When a shorted capacitor of polar (Pca21) Hf0.5Zr0.5O2 (001) between Ta-ended TaN(111) electrodes (8 cation planes thick, ordered alloy, rock-salt TaN strained to fit the film, abrupt single-domain model, polarization counted from cubic fluorite, with 1/2 H added for each outermost cation at its top interface, at the top electrode) is calculated with LDA on r2SCAN+rVV10 geometries (remark: the same calculation in r2SCAN+rVV10 missed its lab check; an electrode reconstructed; includes any change in the interface's bonding), the ferroelectric modulation of the electron barrier height (polarisation away from minus towards the electrode) is -0.12 eV.